Computed values

Formula & Case & Method & Remark & Initial-state contribution to the In 1s binding energy shift from the average over In atoms in the defect-free film [eV] & Initial-state contribution to the In 1s binding energy shift, referenced to the same atom with no defect present [eV] \\
\hline
InGaZnO4 (amorphous, quench rate = 3 K/ps) & In atom (neighbours O at 2.08, 2.08, 2.18, 2.18 and 2.25 Å; nearest metal Zn at 2.96 Å; 3.48 Å from the defect) at an O vacancy (charge +2; the missing O was bonded to 2 In and 1 Ga; nearest metals In at 2.5 Å, In at 2.6 Å, Ga at 2.6 Å, Ga at 3.2 Å and Zn at 3.2 Å) & r2SCAN & not checked against measurements; a learned potential made the glass; without the cell's charged background, about 0.2 eV higher per unit of positive charge; with the core hole its sign may differ & 0.08 & -0.42 \\
amorphous In-Ga-Zn oxide (In:Ga:Zn = 4:1:1) & In atom (bonded to 4 O; to 6 O without the defect; 3.20 Å from the defect) at an O vacancy holding two H (charge +2; as one H on metal and a hydroxyl; the missing O was bonded to 4 In; nearest metals In at 2.1 Å, In at 2.2 Å, In at 2.3 Å, In at 2.7 Å and In at 3.6 Å) & r2SCAN & not checked against measurements; a learned potential made the glass; includes a lasting rearrangement of the glass; without the cell's charged background, about 0.2 eV higher per unit of positive charge; with the core hole its sign may differ & 0.47 & 0.35 \\